Computed values

Within r²SCAN+rVV10, Ba2TiAs2 [Ibam] is found to have a Ti–As nearest-neighbor distance of 2.56 Å and a Ba–As nearest-neighbor distance of 3.34 Å.
LuPa₂O₆ [Immm] was studied in r²SCAN, where its Pa–O nearest-neighbor distance equals 2.29 Å and its Lu–O nearest-neighbor distance equals 2.33 Å.
Within r²SCAN+rVV10, Cs₂Sc₂NpS₆ [C2/m] is found to have a Sc–S nearest-neighbor distance of 2.61 Å, a Np–S nearest-neighbor distance of 2.69 Å and a Cs–S nearest-neighbor distance of 3.43 Å.
Mg5Zr3 [P4/mmm] was studied in r²SCAN, where its smallest magnesium–magnesium separation d_min equals 3.11 Å and its smallest zirconium–zirconium separation d_min equals 3.18 Å.
La12Ga3N4 [Im-3m] was studied in r²SCAN+rVV10, where its La–N nearest-neighbor distance equals 2.53 Å and its La–Ga nearest-neighbor distance equals 3.46 Å.
CaMg3Rh4 [P4/mmm] was studied in r²SCAN, where its Mg–Rh nearest-neighbor distance equals 2.69 Å and its Ca–Rh nearest-neighbor distance equals 2.80 Å.
ordered Ta₀.₅Nb₀.₅Pd₂ [Pmmm] was studied in r²SCAN, where its smallest palladium–palladium separation d_min equals 2.78 Å, its Ta–Pd nearest-neighbor distance equals 2.78 Å and its Nb–Pd nearest-neighbor distance equals 2.79 Å.
BaAu₂ZnGa [I4̄m2] was studied in r²SCAN, where its Au–Ga nearest-neighbor distance equals 2.63 Å, its Au–Zn nearest-neighbor distance equals 2.63 Å and its Ba–Au nearest-neighbor distance equals 3.54 Å.
Within r²SCAN+U, Cu₆CrO₈ [Pm3̄] is found to have a Cu–O nearest-neighbor distance of 1.92 Å and a Cr–O nearest-neighbor distance of 2.12 Å.
Within r²SCAN, Sc₉ZrAl₂ [P4/mmm] is found to have a smallest scandium–scandium separation d_min of 3.12 Å, a Sc–Al nearest-neighbor distance of 3.15 Å and a Sc–Zr nearest-neighbor distance of 3.18 Å.
Within r²SCAN, HgHfGeO5 [C2/c] is found to have a Ge–O nearest-neighbor distance of 1.74 Å, a Hf–O nearest-neighbor distance of 2.07 Å and a Hg–O nearest-neighbor distance of 2.11 Å.
Within r²SCAN, CaPdZnGe₂ [I4̄m2] is found to have a smallest germanium–germanium separation d_min of 2.46 Å, a Pd–Ge nearest-neighbor distance of 2.53 Å, a Zn–Ge nearest-neighbor distance of 2.53 Å and a Ca–Ge nearest-neighbor distance of 3.20 Å.
Within r²SCAN, Sc2Au3Zn [P-3m1] is found to have an Au–Zn nearest-neighbor distance of 2.77 Å and a Sc–Au nearest-neighbor distance of 2.80 Å.
IrSn4 [I41/acd] was studied in r²SCAN, where its Ir–Sn nearest-neighbor distance equals 2.76 Å.
Within r²SCAN, Ba₃Cu₂Al₉ [Immm] is found to have a Cu–Al nearest-neighbor distance of 2.54 Å, a smallest aluminum–aluminum separation d_min of 2.68 Å, a Ba–Al nearest-neighbor distance of 3.40 Å and a smallest barium–barium separation d_min of 3.68 Å.
Within r²SCAN+rVV10, Ba₂CaAs₂ [P2₁/c] is found to have a Ca–As nearest-neighbor distance of 2.84 Å and a Ba–As nearest-neighbor distance of 3.25 Å.
Sr₂CaRh₄As₃ [P4̄m2] was studied in r²SCAN, where its Rh–As nearest-neighbor distance equals 2.39 Å, its Ca–Rh nearest-neighbor distance equals 2.74 Å and its Sr–Rh nearest-neighbor distance equals 3.18 Å.
Sc₂As [P6̄2m] was studied in r²SCAN, where its Sc–As nearest-neighbor distance equals 2.70 Å.
ScTi₂V [P4/mmm] was studied in r²SCAN, where its Ti–V nearest-neighbor distance equals 2.71 Å and its Sc–Ti nearest-neighbor distance equals 3.11 Å.
Within r²SCAN, CaCu₂As₂ [P4/nmm] is found to have a Cu–As nearest-neighbor distance of 2.36 Å and a Ca–As nearest-neighbor distance of 3.13 Å.
Cr₄OF₁₁ [P1̄] was studied in r²SCAN+U, where its Cr–O nearest-neighbor distance equals 1.78 Å and its Cr–F nearest-neighbor distance equals 1.90 Å.
Within r²SCAN, Ca₂PtSn₃ [Cm] is found to have a Pt–Sn nearest-neighbor distance of 2.65 Å, a Ca–Pt nearest-neighbor distance of 3.06 Å and a Ca–Sn nearest-neighbor distance of 3.28 Å.
Within r²SCAN+rVV10, TlAcOBr₂ [P4/nmm] is found to have an Ac–O nearest-neighbor distance of 2.48 Å, a Tl–Br nearest-neighbor distance of 3.14 Å and an Ac–Br nearest-neighbor distance of 3.41 Å.
In₂PoS₂ [I4₁md] was studied in r²SCAN+rVV10, where its In–S nearest-neighbor distance equals 2.48 Å and its In–Po nearest-neighbor distance equals 2.82 Å.